Simulation summary

compound	symmetry	case	theory	remark	result
one gold atom on free-standing graphene with a six-atom hole (one ring) whose 6 rim atoms each carry one hydrogen atom	-	adsorbed state, relaxed	r2SCAN+rVV10	-	Bader charge of Au -0.09 e; Hirshfeld moment of Au 0.44 μB; net spin moment 1 μB; shortest Au-C distance 2.14 Å
MoSi2	I4/mmm	Au migration by the vacancy mechanism, on Mo's site, paired with a vacancy of Mo	r²SCAN	-	Bader charge of Au (in the lowest state) -0.87 e; magnetic moment of Au (in the lowest state) 0.0 μB; relaxation volume (in the lowest state) 2.7 Å³; shortest Au-Si distance (in the lowest state) 2.66 Å; shortest Au-Mo distance (in the lowest state) 3.21 Å
single Au atom on free-standing monolayer 1H-WSe2 with one Se of the top layer substituted by O	-	adsorbed state for incidence from below	r2SCAN+rVV10	-	Bader charge of Au -0.14 e; Hirshfeld moment of Au 0.65 μB; net spin moment 1 μB; shortest Au-Se distance 2.50 Å
added Au atom in a-TaN	-	relaxation started from the biggest holes in the network, averaged over sites	r²SCAN	a learned potential made the glass	Bader charge of Au (at the easiest hop's saddle) -0.65 e; Bader volume of Au (at the easiest hop's saddle) 21.1 Å³; magnetic moment of Au (at the easiest hop's saddle) 0.0 μB; distance from Au to its nearest atom (at the easiest hop's saddle) 2.29 Å
baddeleyite-type HfO2	-	Au incorporated on the Hf sublattice (Au_Hf), charge -1, atom: Au with 4 O at 1.96 to 2.03 Å, part of the defect	r²SCAN	-	Bader charge of Au (ground state) 1.18 e
added Au atom in a-Ta75Si25	-	relaxation started from the biggest holes in the network, averaged over sites	r²SCAN	a learned potential made the glass	Bader charge of Au (at the easiest hop's saddle) -1.47 e; Bader volume of Au (at the easiest hop's saddle) 21.5 Å³; magnetic moment of Au (at the easiest hop's saddle) 0.0 μB; distance from Au to its nearest atom (at the easiest hop's saddle) 2.47 Å
Au single atom on pristine 1T-phase PtSe2 monolayer, free-standing	-	adsorbed state, relaxed	r2SCAN+rVV10	-	Bader charge of Au 0.02 e; shortest Au-Se distance 2.69 Å
NiSi	#62	interstitial Au diffusion, b is the shortest and c the longest lattice vector	r²SCAN	-	Bader charge of Au (in the lowest state) -0.91 e; magnetic moment of Au (in the lowest state) 0.0 μB; relaxation volume (in the lowest state) 22.2 Å³; shortest Au-Si distance (in the lowest state) 2.40 Å; shortest Au-Ni distance (in the lowest state) 2.54 Å
tetragonal TiAlN2	I41/amd	gold-for-nitrogen substitution, chemically ordered alloy	r²SCAN	-	Bader charge of Au -1.31 e; magnetic moment of Au 0.0 μB; relaxation volume 19.2 Å³; shortest Au-Al distance 2.30 Å; shortest Au-Ti distance 2.35 Å; shortest Au-N distance 2.87 Å
individual Au atom on a free-standing 1H-MoSe2 membrane with a single-atom Mo vacancy	-	adsorbed state, relaxed	r2SCAN+rVV10	-	Bader charge of Au 0.06 e; Hirshfeld moment of Au 0.14 μB; net spin moment 3 μB; shortest Au-Se distance 2.48 Å; shortest Au-Mo distance 2.94 Å
Au adatom on a free-standing h-BN monolayer with a 21.8° 5-7 grain boundary with N-N bonds	-	adsorbed state for incidence from below	r2SCAN+rVV10	-	Bader charge of Au -0.18 e; Hirshfeld moment of Au 0.72 μB; net spin moment 1 μB; shortest Au-N distance 2.39 Å; shortest Au-B distance 2.45 Å
bixbyite In2O3	#206	Au incorporated on the In sublattice (Au_In), charge +2, on the In site with 6 O at 2.18 Å, atom: Au with 6 O at 2.03 Å, part of the defect	r²SCAN	-	Bader charge of Au (ground state) 1.59 e